Simulation summary

[DFT-r2SCAN] ScSe2 in Pnnm, No. 58: formation energy = -1.58 eV per atom
[Boltzmann equation in the hybrid HSE06] Be2CuBS4 in I-42m, No. 121, temperature: 300: mean lattice thermal conductivity in HSE06 at 300 K = 21.3 W/(m K), lattice thermal conductivity in its worst direction at 300 K by the Boltzmann equation in HSE06 = 20.72 W/(m K), ratio of the best direction's lattice thermal conductivity to the worst's at 300 K by the Boltzmann equation in HSE06 = 1.08, mean width of the phonons, as a share of their frequency, at 300 K by the Boltzmann equation in HSE06 = 0.81 %, share of the lattice thermal conductivity that is tunnelling between modes at 300 K by the Boltzmann equation in HSE06 = 0.97 %